Calculated properties

* Ba$_2$InPSb [P2$_1$/m]: DFT-HSE06 theoretical energy gap 0.00 eV
* TaPt3Se8 [C2/m], -1.6% uniaxial strain along [001]: HSE03 theoretical energy gap 0.00 eV
* Pb7SiC4 [P3m1], at 8 GPa: MS-PBEl theoretical energy gap 0.00 eV
* GeIr$_3$Mn$_2$ [P$\bar{3}$m1], at p = 6 GPa: rVV10 theoretical energy gap 0.00 eV
* S$_5$TaTeZr$_2$ [Cm], biaxial ε$_∥$ = -1%, (001) plane: HSE06+D3(BJ) theoretical energy gap 0.00 eV
* Ge7SSe5Te [R3m]: DFT-HSE06 theoretical energy gap 0.63 eV
* C$_3$H$_9$ClSi [P2$_1$/m], at p = 2 GPa: HSE06+D3 theoretical energy gap 7.67 eV
* 1T-HfTe$_2$ [P$\bar{3}$m1], [1$\bar{1}$00], [11$\bar{2}$0] shear strain component = +1.5%: HSE06+D3(BJ) theoretical energy gap 0.00 eV